Computed values

* gas-phase dissociative ionization e⁻ + SbH2(NEtMe) → SbH(NEtMe) + H⁺ + 2 e⁻: CCSD(T)//ωB97X-D3(BJ) (remark: not checked against measurements) thermochemical threshold energy at 0 K 16.25 eV
* the gas-phase ion-pair formation e⁻ + MoCl5(SMe2) → MoCl4(SMe2)⁺ + Cl⁻ + e⁻: ωB97M-V//ωB97X-D3(BJ) (remark: not checked against measurements) thermochemical threshold energy at 0 K 6.35 eV
* gas-phase dissociative electron attachment e⁻ + MeC≡CMe → CH3CC⁻ + CH3, parent molecule: 2-butyne: PBE0-D3(BJ)//ωB97X-D3(BJ) (remark: not checked against measurements) thermochemical threshold energy at 0 K 2.76 eV
* electron-attachment-induced cleavage of vapor-phase Ir(O)H2 into neutral IrH2 and the atomic oxygen anion: ωB97M-V//ωB97X-D3(BJ) (remark: not checked against measurements) thermochemical threshold energy at 0 K 2.95 eV
* gas-phase HfF3⁺ production via e⁻ + HfF3(NH3) → HfF3⁺ + NH3 + 2e⁻: B2GP-PLYP-D3(BJ)//ωB97X-D3(BJ) (remark: not checked against measurements) thermochemical threshold energy at 0 K 8.97 eV
* gas-phase dissociative electron attachment e⁻ + TiCl2(OtBu) → TiCl2 + OtBu⁻: r2SCAN-D4//ωB97X-D3(BJ) (remark: not checked against measurements) thermochemical threshold energy at 0 K 3.03 eV
* the gas-phase dissociative ionization e⁻ + c-C4F8O → C4F7O (SMILES F[C]1OC(F)(F)C(F)(F)C1(F)F) + F⁺ + 2 e⁻, parent molecule: octafluorotetrahydrofuran: PBE0-D3(BJ)//ωB97X-D3(BJ) thermochemical threshold energy at 0 K 22.44 eV
* electron-attachment-induced cleavage of vapor-phase TaF(NH2) into neutral Ta(NH2) and the atomic fluorine anion: B2GP-PLYP-D3(BJ)//ωB97X-D3(BJ) (remark: not checked against measurements; a ground state's spin is unsure; spin-contaminated) thermochemical threshold energy at 0 K 3.18 eV
* gas-phase dissociative ionization e⁻ + ZrMe(OMe) → ZrMe⁺ + OCH3 + 2 e⁻: B2GP-PLYP-D3(BJ)//ωB97X-D3(BJ) (remark: not checked against measurements; a ground state's spin is unsure) thermochemical threshold energy at 0 K 11.18 eV
* gas-phase dissociative ionization e⁻ + Rh(Me-amd)(CO)2 → Rh(Me-amd)(CO)⁺ + CO + 2 e⁻, Me-amd: N,N'-dimethylacetamidinato: r2SCAN-D4//ωB97X-D3(BJ) (remark: not checked against measurements) thermochemical threshold energy at 0 K 9.24 eV
* electron-attachment-induced cleavage of vapor-phase GaFI into neutral GaF and the atomic iodine anion: ωB97M-V//ωB97X-D3(BJ) (remark: not checked against measurements) thermochemical threshold energy at 0 K -2.32 eV
* dissociative (e,2e) ionization of gas-phase CoI(CO)3 to CO⁺ and neutral CoI(CO)2: PBE0-D3(BJ)//ωB97X-D3(BJ) (remark: not checked against measurements; a ground state's spin is unsure) thermochemical threshold energy at 0 K 15.01 eV